{"formula": "α-cristobalite SiO2(101) slab with single (Q3) silanols at a coverage of 4.9 nm⁻²", "case": "surface O atom (bonded to H and Si, and to Ta of the adsorbate; level with the adsorbate-free surface's top heavy atom) beside the adsorbed product of the step O-TaCl4* + H2O → O-TaCl3(OH)* + HCl (earlier: TaCl5 binds at O-H and loses Cl as HCl), coverage 0.61 per nm²", "xc": "r²SCAN+rVV10", "remark": "the product may have lower forms", "bond length O-H [Å]": 0.97, "bond length O-Si [Å]": 1.68, "bond length O-Ta (to the adsorbate) [Å]": 2.38}